MnFe$_2$Pt$_4$Ni$_5$ in Pmmm, #47, -1% [100] uniaxial strain by DFT (PBEsol) -> lattice constant a 3.604 Å, lattice parameter b 3.717 Å, lattice parameter c 11.11 Å, crystal density 13.84 g/cc, nearest-neighbor distance averaged over all atoms 2.543 Å, shortest Mn nearest-neighbour distance 2.574 Å